Computed values

Q: What does r2SCAN with an RPA correction give for the intrinsic stacking fault on (111) in GaSb (F-43m)?
A: The planar fault energy is 42.5 mJ/m².

Q: What does HSE06 on r2SCAN geometries give for a Ga atom (bonded to 4 O; 3.66 Å from the defect) at an O vacancy (charge 0; the missing O was bonded to 3 Ga; nearest metals Ga at 1.4 Å, Ga at 1.6 Å, Ga at 2.1 Å, Ga at 3.0 Å and Ga at 3.4 Å) in glassy Ga2O3 (remark: such values missed their lab check; a learned potential made the glass)?
A: The ⁷¹Ga C_Q is -11.9 MHz.